Computed values

| Compound | Theory | Remark | Nearest surface Mo distance from adsorbate B [Å] | Nearest surface Mo distance from adsorbate C [Å] | Nearest surface Mo distance from adsorbate O [Å] | B–O bond distance in the adsorbate [Å] | Longest O-C bond length in the adsorbate [Å] | Longest carbon-carbon bond length in the adsorbate [Å] |
|---|---|---|---|---|---|---|---|---|
| Mo(110) with adsorbed BOC(CH3)(CHC(CH3)(O)) | rev-vdW-DF2 | some starts fell apart, so it may be short-lived | 2.16 | 2.22 | 2.10 | 1.37 | 1.48 | 1.51 |